4H-SiC [P63mc], vanadium (V, which isn't a vacancy) on Si's site next to interstitial H, 4H polytype, charge -1, spin 1/2, on the hexagonal site of Si, about Cs symmetry, nucleus: C with 3 Si at 1.85 to 1.88 Å and 1 V at 1.97 Å, 1.97 Å from the atom with the most spin by r2SCAN on HSE06 geometries -> net spin on the atom (in its Voronoi cell) -0.026 electrons